Formula & Space group & Case & Theory & Remark & Result \\
\hline
Pb4Sn2SeTe5 & P3m1 & Sb substituting for Sn (next to 3 Se and 3 Te), 1 in 6 & r²SCAN & doubtful & unit cell dimension c 22.51 Å \\
chalcopyrite CuInS2 & I-42d & Ga substituting for In, 25% Ga & HSE06 & doubtful & unit cell dimension c 11.03 Å \\
rutile SnO$_2$ & P4$_2$/mnm & Se incorporated on the O sublattice, 12.5% Se-doped & HSE06 & - & unit cell dimension c 3.215 Å; average bond length at the dopant site (3 nearest neighbors) 2.493 Å; volume change per atom 14.89 % \\
α-GeTe & R3m & Na substituting for Ge, 1 in 16 & r²SCAN & doubtful & unit cell dimension c 11.07 Å \\
SrMg4AgZn2 & R-3m & Au substituting for Ag, 1 in 4 & r²SCAN & doubtful & unit cell dimension c 29.32 Å \\
RbMgSbBr$_6$ & P312 & Te incorporated on the Br sublattice, 16.7% Te-doped & r²SCAN & - & unit cell dimension c 7.835 Å; average bond length at the dopant site (2 nearest neighbors) 2.962 Å; volume change per atom 4.007 % \\
Sb$_2$Se$_2$Te & R3m & As incorporated on the Sb sublattice (next to 3 Se and 3 Te), substitution level 1/14 & r²SCAN+D3(BJ) & doubtful & unit cell dimension c 29.54 Å \\
Ge-III & - & substitutional Te dopant (site 2 of 2), 8.33% Te-doped & r²SCAN & - & unit cell dimension c 7.271 Å; average bond length at the dopant site (4 nearest neighbors) 2.915 Å; volume change per atom 7.298 % \\
Cu6ZnO8 & I4/mmm & P substituting for O, 1 in 16 & r²SCAN & - & unit cell dimension c 9.176 Å; average bond length at the dopant site (3 nearest neighbors) 2.140 Å; volume change per atom 4.243 % \\